Simulation summary

At the r²SCAN level, CoGeSn (F$\bar{4}$3m, cubic) shows a DOS near E$_{F}$ (about ±0.2 eV) of 0.494 states/eV per atom, a shear modulus (VRH average) of 35.61 GPa, a Young's modulus (Voigt–Reuss–Hill average) of 97.16 GPa, a second-order elastic constant C$_{11}$ of 180.9 GPa, a second-order elastic constant C$_{12}$ of 88.49 GPa and a second-order elastic constant C$_{44}$ of 29.90 GPa.
At the LDA level, VRhSb (F-43m) (at 2.5 GPa) shows a DOS near E$_{F}$ (about ±0.2 eV) of 0.883 states/eV per atom, a Fermi velocity averaged over the Fermi surface of 1.768 10⁵ m/s, a spin polarisation in the vicinity of the Fermi level of 97.46 % and a maximum site-projected spin moment of 1.017 Bohr magnetons.
At the r²SCAN level, ZrAg5O3 (P31m) shows a DOS near E$_{F}$ (about ±0.2 eV) of 0.145 states/eV per atom, a shear modulus (VRH average) of 11.56 GPa, a Young's modulus (Voigt–Reuss–Hill average) of 33.16 GPa, a second-order elastic constant C$_{11}$ of 102.8 GPa, a second-order elastic constant C$_{12}$ of 71.74 GPa and a second-order elastic constant C$_{13}$ of 67.85 GPa.
At the optB88-vdW level, FePb$_{2}$ (P4$_{2}$/mnm, tetragonal) (remark: not the ground state) shows a DOS near E$_{F}$ (about ±0.2 eV) of 1.349 states/eV per atom, a spin polarisation in the vicinity of the Fermi level of -53.69 % and a maximum site-projected spin moment of 2.078 Bohr magnetons.
At the GGA-PBEsol level, copper monoxide (P4$_{2}$/mmc, tetragonal) (keeping the AgO lattice) shows a DOS near E$_{F}$ (about ±0.2 eV) of 0.625 states/eV per atom, a Fermi velocity averaged over the Fermi surface of 2.731 10⁵ m/s, a Drude ħω_p (rms average over x, y and z) of 3.098 eV, a basal-plane Drude plasma energy ħω_p of 2.644 eV, a free-carrier plasma energy in the c direction of 3.847 eV and a product of resistivity and electron mean free path, averaged over directions of 15.42 10⁻¹⁶ Ω m².
According to r2SCAN+rVV10+SOC, Pd$_{5}$Sr (P6/mmm, hexagonal) has a DOS near E$_{F}$ (about ±0.2 eV) of 0.865 states/eV per atom.
At the HSE level, TiRh4 (I4/mmm) (on the lattice of CrRh4) shows a DOS near E$_{F}$ (about ±0.2 eV) of 0.721 states/eV per atom.
At the HSE level, AgCa$_{2}$In (P4/mmm, tetragonal) shows a DOS near E$_{F}$ (about ±0.2 eV) of 0.592 states/eV per atom.
According to OFR2, RuTa$_{5}$ (P4/mmm, tetragonal) has a DOS near E$_{F}$ (about ±0.2 eV) of 0.718 states/eV per atom.
According to r2SCAN+SOC, CaInSSe (R3m, rhombohedral) (keeping the CaYSeS lattice) has a DOS near E$_{F}$ (about ±0.2 eV) of 0.706 states/eV per atom and a Fermi velocity averaged over the Fermi surface of 2.273 10⁵ m/s.
At the OFR2 level, V3Ru2Ir (C2/m) (on the lattice of V3Co2Ir) shows a DOS near E$_{F}$ (about ±0.2 eV) of 1.126 states/eV per atom.
At the LDA level, TaNbSi2C4 (P3m1) (-4.5% biaxial strain in the (10-10) plane, other dimensions held) (remark: doubtful) shows a DOS near E$_{F}$ (about ±0.2 eV) of 0.329 states/eV per atom.
At the r²SCAN level, S$_{2}$Se$_{2}$SnW (P$\bar{3}$m1, trigonal) shows a DOS near E$_{F}$ (about ±0.2 eV) of 0.232 states/eV per atom.
According to r²SCAN, Ir$_{2}$La$_{2}$Ni (Immm, orthorhombic) (+4.5% (001) biaxial strain, out-of-plane dimension fixed) has a DOS near E$_{F}$ (about ±0.2 eV) of 0.521 states/eV per atom, a strain energy of 66.54 meV per atom and a mean biaxial stress (tension positive) of 9.880 GPa.
At the GGA-PBEsol level, Mg5Ag (R32) (on the lattice of Mg5In) shows a DOS near E$_{F}$ (about ±0.2 eV) of 0.335 states/eV per atom, a Drude ħω_p (rms average over x, y and z) of 6.540 eV, a basal-plane Drude plasma energy ħω_p of 6.233 eV, a free-carrier plasma energy in the c direction of 7.114 eV, a product of resistivity and electron mean free path, averaged over directions of 12.74 10⁻¹⁶ Ω m² and a basal-plane ρλ of 13.83 10⁻¹⁶ Ω m².
At the PBEsol+SOC level, AlO$_{3}$Ti (R$\bar{3}$, rhombohedral) ((0001) plane strained biaxially by +1%) shows a DOS near E$_{F}$ (about ±0.2 eV) of 0.403 states/eV per atom, a maximum site-projected spin moment of 0.832 Bohr magnetons and a magnitude of the largest atomic orbital magnetic moment of 0.016 Bohr magnetons.
According to BEEF-vdW, B$_{2}$Ti$_{2}$W (P4/mbm, tetragonal) has a DOS near E$_{F}$ (about ±0.2 eV) of 0.467 states/eV per atom.
At the r²SCAN level, PdTa$_{3}$ (Cmmm, orthorhombic) shows a DOS near E$_{F}$ (about ±0.2 eV) of 0.931 states/eV per atom, a Fermi velocity averaged over the Fermi surface of 4.154 10⁵ m/s, a Drude ħω_p (rms average over x, y and z) of 5.779 eV and a product of resistivity and electron mean free path, averaged over directions of 7.856 10⁻¹⁶ Ω m².
At the AM05 level, AlGa$_{4}$N$_{2}$Sb$_{3}$ (R3m, rhombohedral) shows a DOS near E$_{F}$ (about ±0.2 eV) of 0.246 states/eV per atom.
According to HISS, BiPtTe (Pmn2$_{1}$, orthorhombic) has a DOS near E$_{F}$ (about ±0.2 eV) of 0.413 states/eV per atom.
At the GGA-PBEsol level, InPd$_{3}$ (Pmmn, orthorhombic) shows a DOS near E$_{F}$ (about ±0.2 eV) of 0.413 states/eV per atom, a shear modulus (VRH average) of 47.26 GPa, a Young's modulus (Voigt–Reuss–Hill average) of 129.9 GPa, a Poisson's ratio (Hill) of 0.375, a longitudinal wave velocity of the polycrystalline aggregate of 4.526 km s⁻¹ and a polycrystalline transverse sound velocity of 2.026 km s⁻¹.
According to SCAN, Al$_{3}$BSb$_{4}$ (R3m, rhombohedral) has a DOS near E$_{F}$ (about ±0.2 eV) of 0.032 states/eV per atom.
According to r2SCAN+D4, ordered In$_{0.75}$Ga$_{0.25}$P$_{0.25}$Sb$_{0.75}$ (R3m, rhombohedral) (at 1 GPa) has a DOS near E$_{F}$ (about ±0.2 eV) of 0.029 states/eV per atom.
According to optPBE-vdW, RhVZr$_{2}$ (P4/mmm, tetragonal) has a DOS near E$_{F}$ (about ±0.2 eV) of 1.221 states/eV per atom and a Fermi velocity averaged over the Fermi surface of 2.981 10⁵ m/s.
According to r²SCAN, ZrTi3B4 (Pmm2) has a DOS near E$_{F}$ (about ±0.2 eV) of 0.625 states/eV per atom.
According to MS-PBEl, Se$_{2}$SnTe$_{2}$W (P3m1, trigonal) has a DOS near E$_{F}$ (about ±0.2 eV) of 0.263 states/eV per atom.
At the GGA-PBEsol level, Nb3Sb (Pm-3n) (+1.2% biaxial strain in the (110) plane) shows a DOS near E$_{F}$ (about ±0.2 eV) of 0.593 states/eV per atom, a strain energy of 4.915 meV per atom and a mean biaxial stress (tension positive) of 3.598 GPa.
At the HSE level, Ga$_{3}$PtSr (I4mm, tetragonal) shows a DOS near E$_{F}$ (about ±0.2 eV) of 0.338 states/eV per atom.
At the GGA-PBEsol level, BCTa$_{2}$ (P$\bar{3}$m1, trigonal) shows a DOS near E$_{F}$ (about ±0.2 eV) of 0.525 states/eV per atom, a shear modulus (VRH average) of 126.6 GPa, a Young's modulus (Voigt–Reuss–Hill average) of 328.6 GPa, a second-order elastic constant C$_{11}$ of 412.9 GPa, a second-order elastic constant C$_{12}$ of 171.7 GPa and a second-order elastic constant C$_{13}$ of 181.8 GPa.
According to r²SCAN, titanium(IV) selenide (P6$_{3}$mc, hexagonal) (+1.6% (0001) biaxial strain, out-of-plane dimension fixed) has a DOS near E$_{F}$ (about ±0.2 eV) of 0.239 states/eV per atom.
According to r²SCAN, Pt$_{8}$Sn (I4/mmm, tetragonal) has a DOS near E$_{F}$ (about ±0.2 eV) of 0.952 states/eV per atom.
According to r2SCAN+SOC, ZrNbSn2Sb2 (P4mm) (on the lattice of ZrNbGe2Sb2) has a DOS near E$_{F}$ (about ±0.2 eV) of 0.268 states/eV per atom.